Task: estimate the r2SCAN result for SrCdF4 (I4_1/a, #88).
Answer: volume 15 Å³/atom

Task: estimate the r2SCAN result for ZrIr6Zn5 (Cmmm, #65).
Answer: electrons per atom (filled shells, Zr 4d) 3.1, band centre from the Fermi level (filled shells, Zr 4d) -3.35 eV, electrons per atom (filled shells, Ir 5d) 8.3, band centre from the Fermi level (filled shells, Ir 5d) -2.49 eV, electrons per atom (filled shells, Zn 3d) 9.9 and band centre from the Fermi level (filled shells, Zn 3d) -6.91 eV

Task: estimate the r2SCAN result for Ta4InGeC2 (P-6m2, #187).
Answer: quadrupole coupling size (Ge) 53.3 MHz, highest NQR line (Ge) 8.89 MHz and field gradient Vzz (C) 0.02 ×10²¹ V/m²

Task: estimate the r2SCAN result for TbSnGe (Cmcm, #63).
Answer: volume 24 Å³/atom